diamond cubic silicon, In(Si)-Feᵢ, charge +1, spin 2, about Cs symmetry, nucleus: Si with 4 Si at 2.36 to 2.41 Å and 1 Fe at 2.83 Å, 2.83 Å from the atom with the most spin
functional: PBEsol on HSE06 geometries
remark: another electronic state than HSE06's; not a gapped ground state in this method; the isotropic part lacks core polarization
Fermi-contact hyperfine coupling a for silicon-29: -3.19 MHz
²⁹Si anisotropic hyperfine parameter b (with A∥ = a + 2b): 0.12 MHz

β-silicon nitride, P(Si)-V(N), charge -1, spin 1/2, on the N site with 3 Si at a mean 1.74 Å, about C1 symmetry, nucleus: Si with 4 N at 1.73 to 1.74 Å, 3.14 Å from the atom with the most spin
functional: DD-PBE0 on HSE06 geometries
remark: this charge is never the stable one; the isotropic part lacks core polarization
Fermi-contact hyperfine coupling a for silicon-29: -34.8 MHz
²⁹Si anisotropic hyperfine parameter b (with A∥ = a + 2b): -1.87 MHz

4H-silicon carbide, B(C)-O(C), 4H polytype, charge 0, spin 1/2, on the hexagonal site of C and the quasi-cubic site of C, about Cs symmetry, nucleus: Si with 3 C at 1.86 to 1.87 Å, with the most spin
functional: HSE06 hybrid DFT
remark: the isotropic part lacks core polarization
Fermi-contact hyperfine coupling a for silicon-29: -349 MHz
²⁹Si anisotropic hyperfine parameter b (with A∥ = a + 2b): -63.5 MHz

α-quartz silica, Sn(Si)-V(O), charge -1, spin 1/2, about C1 symmetry, nucleus: Si with 3 O at 1.63 to 1.64 Å, 2.7 Å from the atom with the most spin
functional: PBEsol on HSE06 geometries
remark: the isotropic part lacks core polarization
Fermi-contact hyperfine coupling a for silicon-29: -795 MHz
²⁹Si anisotropic hyperfine parameter b (with A∥ = a + 2b): -28.3 MHz